rev-vdW-DF2 predicts that Pb_{Ge} (site 2 of 3) in Y2CuNi3Ge4 [P-4m2] (on 1 of 12 sublattice sites) has a D(E) averaged from about 0.4 eV below to about 0.4 eV above EF of 0.470 states/eV per atom.
r²SCAN-L predicts that neutral Pt_{Rh} in RhPtGe [F-43m] (24 atoms/cell) has a D(E) averaged from about 0.4 eV below to about 0.4 eV above EF of 0.320 states/eV per atom.
HSE12s predicts that Hf4CN [I41md] has a D(E) averaged from about 0.4 eV below to about 0.4 eV above EF of 0.371 states/eV per atom.
DFT-HSE06 predicts that Sc2SbO2 [I4/mmm] has a D(E) averaged from about 0.4 eV below to about 0.4 eV above EF of 0.105 states/eV per atom.
DFT-PBEsol gives Sr_{Ca} in Ca2Pd3Bi [R-3m] (25% Sr substitution) a D(E) averaged from about 0.4 eV below to about 0.4 eV above EF of 0.453 states/eV per atom.
DFT-HSE06 predicts that a neutral O interstitial in Ba3FeBi2O9 [P-3m1] (30-atom cell) has a D(E) averaged from about 0.4 eV below to about 0.4 eV above EF of 0.062 states/eV per atom, a spin polarization around the Fermi energy of -30.01 %, a total spin magnetic moment of the cell of 9.068 Bohr magnetons and a maximum site-projected spin moment of 4.037 Bohr magnetons.
r²SCAN+SOC gives Zr4V8W4C7N [Fmm2] a D(E) averaged from about 0.4 eV below to about 0.4 eV above EF of 0.464 states/eV per atom.
DFT-PBEsol predicts that Y_{La} in LaSc5Al4 [P4/mmm] (on 1 of 4 sublattice sites) has a D(E) averaged from about 0.4 eV below to about 0.4 eV above EF of 0.685 states/eV per atom.
r²SCAN+SOC gives Ca6Au5Cu [Cmmm] a D(E) averaged from about 0.4 eV below to about 0.4 eV above EF of 0.568 states/eV per atom.
DFT-PBEsol predicts that Ti8FeCo7 [Fd-3m] (widely separated impurity pair) has a D(E) averaged from about 0.4 eV below to about 0.4 eV above EF of 1.020 states/eV per atom, a spin polarization around the Fermi energy of 17.44 %, a total spin magnetic moment of the cell of 11.12 Bohr magnetons, a maximum site-projected spin moment of 0.894 Bohr magnetons and a defect pairing energy (negative when pairing is favourable) of 0.022 eV.
DFT-PBEsol predicts that a neutral Sn vacancy in Sc5Ga2Sn [Fmmm] (32-atom cell) has a D(E) averaged from about 0.4 eV below to about 0.4 eV above EF of 1.183 states/eV per atom.
DFT-PBEsol predicts that W substituting for Pu in PuSb [Fm-3m] (6.25% W) has a D(E) averaged from about 0.4 eV below to about 0.4 eV above EF of 3.427 states/eV per atom, a spin polarization around the Fermi energy of 92.67 %, a total spin magnetic moment of the cell of 77.86 Bohr magnetons and a maximum site-projected spin moment of 4.952 Bohr magnetons.
DFT-PBEsol predicts that Zn_{Cu} in Hf4PdCu [Cmmm] (on 1 of 6 sublattice sites) has a D(E) averaged from about 0.4 eV below to about 0.4 eV above EF of 0.604 states/eV per atom.
BEEF-vdW gives neutral Ga_{Cr} (6-fold site) in Cr3GaC2 [P63/mmc] (48 atoms/cell) a D(E) averaged from about 0.4 eV below to about 0.4 eV above EF of 0.783 states/eV per atom, a spin polarization around the Fermi energy of 23.35 %, a total spin magnetic moment of the cell of 27.01 Bohr magnetons and a maximum site-projected spin moment of 1.749 Bohr magnetons.
HISS predicts that neutral V_{Al} in W5AlN6 [P3m1] (48 atoms/cell) has a D(E) averaged from about 0.4 eV below to about 0.4 eV above EF of 0.414 states/eV per atom.
BEEF-vdW gives Sb substituting for Sn (site 4 of 6) in Sn6Ge5Si [P3m1] (1 in 24) a D(E) averaged from about 0.4 eV below to about 0.4 eV above EF of 0.203 states/eV per atom.